Relaxed structures from a DFT study of Re on Cd's site in CdTe (F-43m)

They can include metastable forms and reference structures, such as a clean host or a free molecule. Learned potentials proposed many of the starting structures, and made any amorphous part.

A periodic cell (Cd107ReTe108, charge +1, net moment 4 μB), relaxed in HSE06:
216
Lattice="0 0 19.6721 0 19.6724 0 -19.6724 0 0" pbc="T T T"
Cd -13.128 -0.001 0.001
Cd -6.545 0.001 0
Re 0.002 0 0
Cd -9.837 3.269 0
Cd -3.206 3.266 0.012
Cd -13.135 6.529 0.007
Cd -0.001 6.6 0
Cd -16.382 9.836 0
Cd -9.836 9.837 0
Cd -3.291 9.837 0
Cd -6.537 13.145 0.007
Cd 0 13.073 0
Cd -16.467 16.408 0.013
Cd -9.836 16.404 0
Te -18.253 1.613 1.62
Te -11.487 1.633 1.634
Te -4.859 1.621 1.62
Te -14.805 4.877 1.631
Te -8.182 4.897 1.634
Te -1.64 4.959 1.642
Te -18.027 8.209 1.645
Te -11.477 8.176 1.63
Te -4.934 8.201 1.634
Te -14.738 11.471 1.635
Te -8.195 11.497 1.63
Te -1.645 11.463 1.645
Te -18.031 14.712 1.643
Te -11.49 14.775 1.634
Te -4.866 14.796 1.631
Te -8.185 18.039 1.634
Te -14.813 18.051 1.622
Te -1.412 18.057 1.616
Cd -9.836 0 3.269
Cd -3.203 0.016 3.261
Cd -13.128 3.271 3.271
Cd -6.528 3.264 3.263
Cd -9.83 6.542 3.269
Cd -16.389 6.568 3.276
Cd -3.304 6.583 3.289
Cd -13.096 9.829 3.274
Cd -6.576 9.844 3.274
Cd 0 9.836 3.29
Cd -16.368 13.089 3.29
Cd -9.843 13.131 3.269
Cd -3.283 13.106 3.276
Cd -13.144 16.409 3.264
Cd -6.544 16.402 3.27
Cd -16.467 19.66 3.265
Cd -0.079 3.369 3.368
Cd -19.59 16.304 3.369
Te -14.803 1.631 4.88
Te -8.182 1.633 4.897
Te -18.021 4.936 4.937
Te -11.48 4.904 4.904
Te -4.92 4.916 4.916
Te -14.744 8.195 4.914
Te -8.204 8.192 4.911
Te -1.644 8.201 4.923
Te -18.028 11.471 4.924
Te -11.468 11.48 4.911
Te -4.928 11.478 4.913
Te -1.65 14.737 4.936
Te -14.751 14.755 4.917
Te -8.191 14.769 4.903
Te -11.49 18.039 4.897
Te -4.866 18.042 4.876
Te -1.638 1.643 4.959
Te -18.031 18.029 4.961
Cd -13.133 0.006 6.53
Cd -9.83 3.269 6.542
Cd -9.843 16.404 6.542
Cd -6.537 19.666 6.528
Cd 0 0 6.599
Cd -16.389 3.276 6.567
Cd -3.304 3.29 6.583
Cd -13.105 6.552 6.552
Cd -6.568 6.556 6.556
Cd -0.007 6.572 6.572
Cd -16.382 9.833 6.559
Cd -9.836 9.836 6.555
Cd -3.29 9.84 6.559
Cd -19.665 13.101 6.572
Cd -13.105 13.116 6.556
Cd -6.567 13.121 6.552
Cd -16.368 16.382 6.584
Cd -3.283 16.396 6.567
Te -18.026 1.645 8.21
Te -11.477 1.629 8.177
Te -4.934 1.634 8.2
Te -14.744 4.913 8.195
Te -8.204 4.911 8.192
Te -1.644 4.923 8.201
Te -18.026 8.2 8.201
Te -11.473 8.194 8.194
Te -4.927 8.195 8.194
Te -14.745 11.477 8.195
Te -8.199 11.478 8.194
Te -1.646 11.472 8.2
Te -18.028 14.749 8.201
Te -11.468 14.761 8.192
Te -4.928 14.759 8.195
Te -14.738 18.038 8.202
Te -8.195 18.043 8.175
Te -1.645 18.027 8.21
Cd -16.382 0 9.836
Cd -9.836 0 9.835
Cd -3.291 0 9.836
Cd -13.097 3.274 9.829
Cd -6.577 3.274 9.842
Cd 0 3.29 9.836
Cd -16.382 6.559 9.833
Cd -9.837 6.555 9.836
Cd -3.291 6.56 9.839
Cd -13.108 9.836 9.836
Cd -6.565 9.837 9.836
Cd 0 9.837 9.836
Cd -16.382 13.113 9.84
Cd -9.836 13.118 9.836
Cd -3.29 13.114 9.832
Cd -13.096 16.398 9.843
Cd -6.576 16.399 9.829
Cd 0 16.382 9.836
Te -14.739 1.634 11.473
Te -8.196 1.63 11.496
Te -1.646 1.645 11.463
Te -18.028 4.923 11.472
Te -11.469 4.911 11.48
Te -4.929 4.914 11.476
Te -14.746 8.195 11.478
Te -8.2 8.195 11.478
Te -1.646 8.201 11.472
Te -18.026 11.472 11.473
Te -11.473 11.478 11.478
Te -4.927 11.478 11.477
Te -1.644 14.749 11.472
Te -14.744 14.759 11.478
Te -8.204 14.762 11.48
Te -18.026 18.028 11.463
Te -11.477 18.043 11.497
Te -4.934 18.038 11.471
Cd -6.54 0.007 13.141
Cd -0.001 0 13.072
Cd -16.37 3.289 13.09
Cd -9.844 3.269 13.13
Cd -3.285 3.278 13.104
Cd -19.666 6.572 13.1
Cd -13.106 6.556 13.117
Cd -6.568 6.553 13.12
Cd -16.382 9.839 13.114
Cd -9.837 9.836 13.117
Cd -3.291 9.834 13.113
Cd -13.105 13.12 13.12
Cd -6.568 13.117 13.116
Cd -0.007 13.101 13.1
Cd -16.389 16.396 13.105
Cd -9.83 16.404 13.13
Cd -3.304 16.383 13.089
Cd -13.135 19.666 13.143
Te -18.036 1.643 14.715
Te -1.652 4.937 14.735
Te -18.028 8.2 14.75
Te -1.644 11.472 14.749
Te -18.021 14.736 14.736
Te -1.64 18.03 14.713
Te -11.491 1.633 14.776
Te -4.871 1.632 14.792
Te -14.753 4.916 14.757
Te -8.194 4.904 14.768
Te -11.469 8.192 14.762
Te -4.929 8.196 14.758
Te -14.744 11.477 14.759
Te -8.204 11.481 14.761
Te -11.48 14.769 14.769
Te -4.92 14.756 14.756
Te -14.805 18.041 14.795
Te -8.182 18.039 14.776
Cd -19.6 3.367 16.306
Cd -0.079 16.305 16.303
Cd -16.469 0.015 16.409
Cd -9.837 0 16.403
Cd -13.145 3.263 16.409
Cd -6.546 3.272 16.4
Cd -9.844 6.543 16.403
Cd -16.37 6.582 16.383
Cd -3.285 6.568 16.395
Cd -13.097 9.843 16.399
Cd -6.576 9.83 16.398
Cd 0 9.836 16.382
Cd -16.389 13.105 16.396
Cd -9.83 13.131 16.404
Cd -3.304 13.09 16.383
Cd -13.128 16.401 16.401
Cd -6.528 16.409 16.409
Cd -3.207 19.661 16.405
Te -8.186 1.634 18.038
Te -11.491 4.897 18.039
Te -4.87 4.88 18.04
Te -18.036 4.957 18.03
Te -14.739 8.2 18.038
Te -8.196 8.177 18.043
Te -1.646 8.21 18.027
Te -18.026 11.463 18.028
Te -11.477 11.496 18.043
Te -4.933 11.472 18.038
Te -1.638 14.714 18.03
Te -14.803 14.793 18.041
Te -8.182 14.776 18.039
Te -11.487 18.039 18.039
Te -14.813 1.619 18.053
Te -1.425 1.615 18.057
Te -18.253 18.053 18.059
Te -4.86 18.053 18.051
Cd -16.469 3.263 19.658
Cd -6.54 6.531 19.666
Cd -13.134 13.143 19.666
Cd -3.203 16.412 19.656

A periodic cell (Cd107ReTe108, net moment 5 μB), relaxed in HSE06:
216
Lattice="0 0 19.6721 0 19.6724 0 -19.6724 0 0" pbc="T T T"
Cd -13.108 0.004 -0.001
Cd -6.555 0.001 0.003
Cd 0.002 0.001 0.008
Cd -9.834 3.277 0
Cd -3.28 3.276 0.003
Cd -6.556 6.555 0
Cd -0.006 6.551 -0.002
Cd -16.396 9.834 -0.001
Cd -3.283 9.83 -0.001
Cd -13.113 13.117 -0.001
Cd -0.001 13.112 0.002
Cd -16.391 16.394 0.002
Cd -9.83 16.399 -0.002
Cd -3.28 16.392 0.009
Te -11.469 1.639 1.646
Te -4.919 1.64 1.646
Te -14.756 4.915 1.637
Te -8.197 4.918 1.64
Te -1.643 4.914 1.647
Te -18.039 8.194 1.636
Te -11.477 8.199 1.633
Te -4.918 8.191 1.646
Te -14.756 11.477 1.637
Te -8.194 11.477 1.637
Te -1.645 11.474 1.639
Te -18.035 14.756 1.641
Te -11.473 14.76 1.636
Te -14.752 18.038 1.639
Te -8.192 18.036 1.647
Te -18.042 1.647 1.654
Te -4.926 14.763 1.654
Te -1.646 18.039 1.651
Cd -16.394 0.003 3.282
Cd -9.828 0.003 3.289
Cd -3.284 0.005 3.296
Cd -13.113 3.28 3.28
Cd -6.56 3.281 3.282
Cd -0.027 3.271 3.307
Cd -3.282 6.549 3.29
Cd -16.4 6.553 3.276
Cd -9.839 6.56 3.272
Cd -13.116 9.838 3.276
Cd -6.56 9.834 3.28
Cd -0.004 9.835 3.279
Cd -16.395 13.116 3.28
Cd -9.832 13.121 3.276
Cd -3.282 13.115 3.282
Cd -13.114 16.398 3.279
Cd -6.55 16.42 3.307
Cd -0.002 16.396 3.283
Te -14.749 1.639 4.921
Te -8.189 1.645 4.933
Te -18.037 4.914 4.921
Te -11.474 4.924 4.92
Te -4.924 4.91 4.934
Te -14.762 8.199 4.914
Te -8.203 8.193 4.922
Te -1.641 8.193 4.921
Te -18.038 11.477 4.919
Te -11.478 11.483 4.915
Te -4.918 11.47 4.922
Te -14.756 14.759 4.919
Te -8.193 14.758 4.922
Te -1.646 14.759 4.924
Te -18.037 18.039 4.924
Te -11.472 18.034 4.921
Te -1.684 1.654 4.967
Te -4.933 18.078 4.968
Cd -13.109 0 6.562
Cd -0.009 0.004 6.562
Cd -6.548 0.066 6.637
Cd -16.394 3.277 6.558
Cd -9.844 3.276 6.556
Cd -3.343 3.27 6.637
Cd -13.123 6.56 6.553
Cd -6.557 6.561 6.559
Cd -0.004 6.553 6.561
Cd -16.4 9.838 6.56
Cd -9.839 9.844 6.553
Cd -3.28 9.829 6.563
Cd -13.117 13.121 6.56
Cd -6.555 13.115 6.558
Cd -0.004 13.116 6.562
Cd -16.395 16.397 6.562
Cd -9.832 16.398 6.561
Cd -3.283 16.403 6.562
Te -18.029 1.636 8.198
Te -11.47 1.643 8.204
Te -14.756 4.919 8.196
Te -8.175 4.892 8.242
Te -1.638 4.91 8.205
Te -18.037 8.193 8.2
Te -11.48 8.201 8.188
Te -4.922 8.189 8.204
Te -14.758 11.479 8.198
Te -8.198 11.477 8.196
Te -1.641 11.469 8.201
Te -18.039 14.76 8.201
Te -11.471 14.758 8.2
Te -4.915 14.751 8.198
Te -14.748 18.034 8.201
Te -8.189 18.032 8.206
Te -1.658 18.051 8.206
Te -5.036 1.759 8.405
Re -6.63 3.354 9.746
Cd -16.391 0 9.839
Cd -9.761 0.067 9.84
Cd -19.667 3.274 9.841
Cd -13.117 3.282 9.834
Cd -3.344 6.482 9.841
Cd -16.394 6.557 9.838
Cd -9.855 6.575 9.846
Cd -13.117 9.839 9.835
Cd -6.56 9.837 9.834
Cd -0.026 9.808 9.843
Cd -16.398 13.119 9.842
Cd -9.835 13.115 9.838
Cd -3.279 13.112 9.839
Cd -13.086 16.42 9.843
Cd -6.553 16.389 9.841
Cd -0.011 16.405 9.836
Cd -3.293 0.015 9.863
Te -7.994 1.776 11.335
Te -5.051 4.715 11.338
Te -14.75 1.639 11.476
Te -1.619 1.629 11.485
Te -18.03 4.917 11.478
Te -11.471 4.913 11.473
Te -1.684 8.148 11.46
Te -14.75 8.193 11.476
Te -8.192 8.191 11.472
Te -18.042 11.46 11.468
Te -11.472 11.471 11.476
Te -4.918 11.471 11.476
Te -1.634 14.748 11.477
Te -14.738 14.763 11.468
Te -8.195 14.751 11.478
Te -18.027 18.027 11.477
Te -4.908 18.014 11.484
Te -11.426 18.079 11.46
Cd -9.759 3.274 13.043
Cd -6.552 6.48 13.043
Cd -13.097 0.006 13.11
Cd -6.534 0.032 13.079
Cd -16.391 3.276 13.115
Cd -3.307 3.255 13.082
Cd -13.111 6.553 13.116
Cd -0.011 6.551 13.11
Cd -16.396 9.832 13.113
Cd -9.831 9.831 13.116
Cd -3.284 9.818 13.11
Cd -19.67 13.105 13.115
Cd -13.11 13.117 13.113
Cd -6.555 13.112 13.115
Cd -16.383 16.391 13.115
Cd -9.829 16.406 13.11
Cd -3.27 16.381 13.125
Cd -19.659 19.663 13.126
Te -11.425 1.656 14.707
Te -1.666 4.905 14.727
Te -4.934 8.146 14.707
Te -18.039 8.189 14.748
Te -14.753 11.475 14.749
Te -1.646 11.463 14.749
Te -11.467 14.761 14.748
Te -14.742 18.04 14.748
Te -8.183 18.061 14.725
Te -18.027 1.639 14.76
Te -4.91 1.631 14.767
Te -14.749 4.914 14.754
Te -8.188 4.91 14.751
Te -11.473 8.194 14.754
Te -8.192 11.47 14.754
Te -4.918 14.748 14.76
Te -18.029 14.751 14.752
Te -1.633 18.026 14.761
Cd -16.383 0.001 16.397
Cd -9.829 0.006 16.38
Cd -13.085 3.271 16.366
Cd -6.553 3.274 16.395
Cd -0.017 3.279 16.378
Cd -16.397 6.552 16.391
Cd -9.831 6.553 16.388
Cd -3.284 6.55 16.381
Cd -13.115 9.836 16.391
Cd -6.55 9.806 16.366
Cd -0.003 9.83 16.392
Cd -16.391 13.113 16.393
Cd -9.83 13.118 16.391
Cd -3.28 13.105 16.397
Cd -19.667 16.388 16.399
Cd -13.108 16.397 16.392
Cd -6.559 16.411 16.377
Cd -3.271 19.664 16.403
Te -14.737 1.647 18.024
Te -8.195 1.637 18.035
Te -1.636 1.639 18.038
Te -18.042 4.912 18.026
Te -11.471 4.914 18.029
Te -4.916 4.916 18.035
Te -14.757 8.195 18.029
Te -8.193 8.192 18.029
Te -1.647 8.188 18.027
Te -18.035 11.473 18.03
Te -11.473 11.478 18.029
Te -4.926 11.459 18.024
Te -14.751 14.757 18.03
Te -8.19 14.764 18.025
Te -1.642 14.751 18.036
Te -18.029 18.036 18.036
Te -11.466 18.041 18.026
Te -4.918 18.029 18.038
Cd -16.398 3.274 19.667
Cd -13.116 6.554 19.666
Cd -9.832 9.838 19.666
Cd -6.553 13.119 19.667
